Calculated properties

* MnNiC2O6 (space group R-3): PBE formation enthalpy -1.31 eV/atom